Computed values

When AgGe2TeSe2 (Cmc21) is calculated with r2SCAN+rVV10, the ρ is 5.67 g cm⁻³. We ran DFT-r2SCAN on NaTb(SO4)2·H2O (P3121) and found that its ρ is 3.79 g cm⁻³. When Mg2Pd4AuSb (magnesium palladium gold antimonide) (R-3m) is calculated with DFT-r2SCAN, the ρ is 10 g cm⁻³. When intermetallic Sc3Zr3RuBi2 (P-62m) is calculated with DFT-r2SCAN, the ρ is 7.40 g cm⁻³. We ran DFT-r2SCAN on intermetallic Ba2Ir3InSn4 (P-4m2) and found that its ρ is 9.72 g cm⁻³. When intermetallic Mg2ZrPd2 (Cmmm) is calculated with DFT-r2SCAN, the ρ is 6.16 g cm⁻³. We ran DFT-r2SCAN on intermetallic CaLa3Al2 (Pmc21) and found that its ρ is 4.62 g cm⁻³. When intermetallic Y5RuIr4 (P4/mmm) is calculated with DFT-r2SCAN, the ρ is 11 g cm⁻³. We ran DFT-r2SCAN on Li2UN2 (lithium uranium nitride) (P-3m1) and found that its ρ is 7.92 g cm⁻³. When BiFeTaO6 (bismuth iron tantalum oxide) (P42nm) is calculated with r2SCAN+U, the ρ is 8.06 g cm⁻³. We ran DFT-r2SCAN on intermetallic YSn5 (Cmmm) and found that its ρ is 7.08 g cm⁻³. When Co3CrS4 (cobalt chromium sulfide) (P-43m) is calculated with DFT-r2SCAN, the ρ is 4.07 g cm⁻³. We ran r2SCAN+rVV10 on Ag2HgSnTe2S2 (Fmm2) and found that its ρ is 6.21 g cm⁻³. When SmPuN2I (P21/m) is calculated with DFT-r2SCAN, the ρ is 7.82 g cm⁻³. We ran DFT-r2SCAN on SrCo2Al3 (Cmcm) and found that its ρ is 4.54 g cm⁻³. When intermetallic Ti2Rh3Sn (P-3m1) is calculated with DFT-r2SCAN (remark: elastically unstable), the ρ is 9.31 g cm⁻³. When ordered Ba0.4Sr0.6 (R-3m) is calculated with DFT-r2SCAN, the ρ is 2.93 g cm⁻³. We ran DFT-r2SCAN on Ir3PtGe6 (iridium platinum germanide) (R3) and found that its ρ is 11 g cm⁻³. We ran DFT-r2SCAN on intermetallic Ba3PdAg (Cmcm) and found that its ρ is 5.13 g cm⁻³. We ran DFT-r2SCAN on ordered In1.5Ga0.5O3 (Cmc21) and found that its ρ is 6.99 g cm⁻³. We ran DFT-r2SCAN on Ca5V3O12(O2) (P63/m) and found that its ρ is 3.29 g cm⁻³. We ran DFT-r2SCAN on La2Cu2O5 (Ima2) and found that its ρ is 6.81 g cm⁻³. When Ca4Sn2F (calcium tin fluoride) (I4/mmm) is calculated with DFT-r2SCAN (remark: elastically unstable), the ρ is 3.60 g cm⁻³. We ran DFT-r2SCAN on SrGe2O5 (C2/c) (remark: elastically unstable) and found that its ρ is 5.40 g cm⁻³. When palladium acetate (PdH6C4O4) (P21/m) is calculated with r2SCAN+rVV10, the ρ is 2.30 g cm⁻³. We ran DFT-r2SCAN on La3InS6 (lanthanum indium sulfide) (P21212) and found that its ρ is 4.93 g cm⁻³. Measurements on La3InS6 (P21212) find a density of 5.1 g/cm³ (La3InS6 type, single crystal, X-ray density). We ran DFT-r2SCAN on Ag2AuF6 (silver gold fluoride) (C2/c) and found that its ρ is 6.15 g cm⁻³. When indium vanadate (InVO4) (C2/m) is calculated with DFT-r2SCAN, the ρ is 4.86 g cm⁻³. Experiment gives InVO4 (phase not stated) a density of 4.61 g/cm³ (crystalline phase). We ran DFT-r2SCAN on intermetallic La2Pt4InGa3 (P-4m2) (remark: elastically unstable) and found that its ρ is 11.3 g cm⁻³. We ran DFT-r2SCAN on intermetallic YCo3Ni2 (P6/mmm) and found that its ρ is 7.78 g cm⁻³. When NiFeCr4S8 (nickel iron chromium sulfide) (F-43m) is calculated with DFT-r2SCAN, the ρ is 3.98 g cm⁻³. When In3V2F9 (R-3c) is calculated with r2SCAN+U, the ρ is 4.37 g cm⁻³.